crystal & space group & case & method & remark & result \\
\hline
ordered Sn0.5Ge0.5 & I-4m2 & (110) in-plane biaxial strain of +1% & GGA-PBEsol & - & density of states within about 0.2 eV of the Fermi energy 0.463 states/eV per atom; average band velocity magnitude at EF 11.98 10⁵ m/s \\
MoMnN & P2/c & - & r²SCAN & doubtful: it includes the strain energy of another functional's geometry & E − E(I-4m2 ordering) 26.30 meV atom⁻¹ \\
HfGeSi & Fdd2 & constrained to the TiGeSi lattice & optB88-vdW & - & calculated electronic band gap 0.00 eV \\
TaTi4C5 & R-3m & +3% [0001] uniaxial strain, lateral dimensions fixed & GFN1-xTB (tight binding) & - & elastic strain energy 11.01 meV atom⁻¹; uniaxial stress (tension positive) 12.42 GPa \\